DFT (PBE) predicts that YAlN<sub>2</sub> (11-20) in R3m (3.4 Å film) has a conduction band minimum below the vacuum level of 2.0 eV.
r²SCAN+D3(BJ)-ATM predicts that Hg<sub>2</sub>ZnTeS<sub>2</sub> (100) in Imm2 (8.6 Å film) has a conduction band minimum below the vacuum level of 4.3 eV.
PBE+D3 gives SnO<sub>2</sub> (0001) in P3<sub>2</sub>21 (8.3 Å film) a conduction band minimum below the vacuum level of 5.6 eV. Measurements on SnO2 (P42/mnm) find an electron affinity of 4.8 eV.
DFT (PBE) predicts that the (11-20) surface of NaSnS2 in R-3m (7.7 Å film) has a conduction band minimum below the vacuum level of 3.7 eV.
SCAN predicts that Ge substituting for N in a sheet of BN (1 in 16) has a conduction band minimum below the vacuum level of 4.4 eV.
hybrid DFT (HSE06) predicts that ordered Ga<sub>0.5</sub>Al<sub>0.5</sub>As (11-20) in P3m1 (4.0 Å film) has a conduction band minimum below the vacuum level of 3.5 eV.
DFT (PBE) gives CdScInO<sub>4</sub> (11-20) in R3m (8.7 Å film) a conduction band minimum below the vacuum level of 4.0 eV.
DFT-LDA predicts that ordered PbTe<sub>0.5</sub>S<sub>0.5</sub> (11-20) in R-3m (4.4 Å film) has a conduction band minimum below the vacuum level of 3.7 eV.
HSE03 predicts that a 2D sheet of SnSi<sub>3</sub>H has a conduction band minimum below the vacuum level of 3.6 eV.
r²SCAN+D3(BJ) gives NaAuSe (11-20) in P6<sub>3</sub>/mmc (4.4 Å film) a conduction band minimum below the vacuum level of 2.9 eV.
MS2 predicts that a film with its surfaces parallel to the (001) planes of ordered Mg<sub>0.5</sub>Zn<sub>0.5</sub>O (about 11 Å thick) has a conduction band minimum below the vacuum level of 3.0 eV.
DFT-LDA predicts that a 2D sheet of SnO in Pmn2<sub>1</sub> (2 layers) has a conduction band minimum below the vacuum level of 3.4 eV. In experiments on SnO (P4/nmm), the electron affinity is 3.8 eV (printed film about 4 nm thick, UPS).